Calculated properties

crystal; space group; functional; remark; alloy formation enthalpy from the P6/mmm parent compounds MnB2 and WB2 [meV per atom]
MnW3B8; Fmmm, No. 69; r²SCAN+rVV10; "not the ground state; doubtful: the cell and its end members may not have kept one structure"; -39.72